Within HSE06+D3, AlSF (P3m1, trigonal) (remark: doubtful) is found to have a m_e* of 0.45 mₑ.
ThSe₂Cl₂ (C2/m, monoclinic) was studied in r2SCAN+D3(BJ), where its m_e* equals 0.45 mₑ.
An atomically thin sheet of Cu₂TeBr₆ (R3̄, rhombohedral) (1L) was studied in HSE06+D3, where its m_e* equals 0.51 mₑ.
Within DFT-HSE06, the scandium indium nitride Sc₂InN₃ (I4/mmm, tetragonal) (remark: doubtful) is found to have a m_e* of 0.34 mₑ.